Computed values

With PBEsol+D3(BJ), we obtain for neutral V_Zn (site 3 of 3) in CdZn5O6 (R3, rhombohedral) (periodic cell with 24 atoms) (remark: doubtful: the moment doesn't fit the electron count, so bands are partly filled on this k-mesh) a calculated widest gap near the Fermi level of 0.769 eV and a calculated gap between filled and empty levels of 0.000 eV. With PBE+D3, we obtain for magnesium orthostannate(100) surface (Pbam, orthorhombic) (t_film = 7.8 Å) (remark: doubtful: it includes the strain energy of another functional's geometry) a surface energy of 1.8 J/m². With rSCAN, we obtain for zinc-blende magnesium selenide(110) surface (F-43m, cubic) (t_film = 8.4 Å) an ionization potential of 6.6 eV. With r2SCAN, we obtain for MoGeO4(010) surface (Cmmm, orthorhombic) (t_film = 6.7 Å) (remark: not the ground state; doubtful: it includes the strain energy of another functional's geometry) a surface energy of 1.0 J/m². With rev-vdW-DF2, we obtain for a nanosheet of WMoO6 (Pm, monoclinic) (2-layer stack) (remark: doubtful) an electron affinity of 7.2 eV. With PET-OMat-S (machine-learned potential), we obtain for B2 ScAg(110) surface (t_film = 14.4 Å) a surface energy of 1.0 J/m². Calculations on Ge_Bi in Sr4Bi3 (I-43d, cubic) (doped with 8.33% germanium) with LDA yield a lattice constant a of 9.873 Å, a mean distance from the doped site to its 8 nearest neighbours of 3.393 Å and a change in volume per atom of -1.063 %. With r2SCAN, we obtain for a neutral C vacancy (site 2 of 2) in Zr5Al2C3 (C2/m) (30-atom cell) a density of states within about 0.4 eV of the Fermi level of 0.378 states/eV per atom.